Computed values

tetragonal IrCoCdSi (iridium cobalt cadmium silicide) (P4mm)
functional: DFT-LDA
average DOS within approximately ±0.2 eV of the Fermi level: 0.540 states/eV per atom
mean Fermi speed: 3.772 10⁵ m/s
largest local spin magnetic moment μ_spin: 0.001 Bohr magnetons

orthorhombic Ca-Zn-Sn compound Ca₂ZnSn (Amm2)
functional: DFT-LDA
average DOS within approximately ±0.2 eV of the Fermi level: 0.623 states/eV per atom
mean Fermi speed: 4.194 10⁵ m/s